Formula & Space group & Theory & Remark & Electron-phonon resistivity at 373 K along [100] [micro-ohm cm] & ρ$_b$(373 K), phonon-limited [micro-ohm cm] & ρ$_{ph}$ along the c axis at 373 K [micro-ohm cm] & Phonon-limited electrical resistivity at 373 K, averaged over directions [micro-ohm cm] \\
\hline
beta-MoB & Cmcm & r2SCAN + Boltzmann transport & this method missed its lab check & 21.3 & 16.6 & 14.0 & 16.8 \\